indium gallium zinc oxide in P2/m, V(In), Ga and Zn in ordered rows, defect charge -2, total spin 1/2, In site: mean In–O 2.19 Å (×6), approximate point group Cs by HSE => summed spin population Σρ(Ga) 0.00 electrons, summed spin population Σρ(In) -0.01 electrons, summed spin population Σρ(O) 1.00 electrons, summed spin population Σρ(Zn) 0.01 electrons
hexagonal gallium mononitride, N(Ga), +3 charge state, S = 1/2, symmetry close to Cs by HSE => summed spin population Σρ(Ga) -0.01 electrons, summed spin population Σρ(N) 1.01 electrons